| Compound | Space group | System | Method | Mean separation ⟨d⟩ between antimony and its 8 closest neighbors [Å] | Mean separation ⟨d⟩ between arsenic and its 8 closest neighbors [Å] |
|---|---|---|---|---|---|
| U2SbAsSe2 | P2_1/m | 2 + 2 superlattice | GGA-PBEsol | 3.020 | 2.937 |